Calculated properties

Q: What does DD-PBE0 on HSE06 geometries give for Ga-site Pd in wurtzite GaN (charge 0, spin 3/2, about C3v symmetry, nucleus: Pd with 4 N at 2.09 Å, part of the defect and with the most spin) (remark: transition-metal guests' couplings missed their lab check; the orbital term is left out, and may be large)?
A: The axial term (A∥ − a)/2 of the hyperfine interaction with the palladium-105 nucleus is 0.18 MHz.

Q: What does DD-PBE0 on HSE06 geometries give for Si-site Pd in 4H-SiC (4H polytype, charge 0, spin 1, on the hexagonal site of Si, about Cs symmetry, nucleus: Pd with 4 C at 2.03 to 2.10 Å, part of the defect and with the most spin) (remark: transition-metal guests' couplings missed their lab check; the ground state is unsure; the orbital term is left out, and may be large)?
A: The axial term (A∥ − a)/2 of the hyperfine interaction with the palladium-105 nucleus is 13.2 MHz.